Ge diffusion along the (10-12)[1-210] symmetric tilt grain boundary in hcp Ru | RPBE (remark: the same calculation in r2SCAN missed its lab check) | segregation energy from the Ru lattice interior, most stable bulk site as reference (negative = stable segregation) -0.75 eV